Computed values

Ga2 La1 Zr2 (space group I4/mmm, no. 139), neutral gallium-on-lanthanum antisite (Ga_La), 25-atom simulation cell, with respect to the elemental phases | DFT-HSE06 (remark: doubtful: it includes the strain energy of another functional's geometry) | E_f: 3.28 eV
Ga1 Ti2 Zn1 (space group P4/mmm, no. 123), neutral zinc vacancy defect (v_Zn), 32-atom simulation cell, with respect to the elemental phases | BEEF-vdW (remark: doubtful: it includes the strain energy of another functional's geometry) | E_f: 1.82 eV
InAlAsSb (space group Pmn21) | DFT-HSE06 | average volume per atom: 28.8 Å3/atom
Bi1 Ni1 (space group Cmcm, no. 63), (100) surface, 7.4 Å thick | DFT-HSE06 (remark: doubtful: it includes the strain energy of another functional's geometry) | specific surface energy: 0.84 J/m2
TaSn3SSe7 (space group Pm) | optB88-vdW | average volume per atom: 26.6 Å3/atom
Np1 Pt1 (space group Cmcm, no. 63), (010) surface, 5.1 Å thick | DFT (LDA) | DOS near E_F (about ±0.2 eV): 4.481 states/eV per atom | spin polarization near E_F: 85.30 % | largest local spin magnetic moment μ_spin: 3.561 μB
Fe2Co4Pd3Pt3 (space group Cm) | DFT-r2SCAN | DOS near E_F (about ±0.4 eV): 0.810 states/eV per atom | spin polarization near E_F: -59.32 % | largest local spin magnetic moment μ_spin: 3.122 μB
Al6 Co5 Ir1 (space group Cmmm, no. 65) | DFT-HSE06 | theoretical bandgap energy: 0.00 eV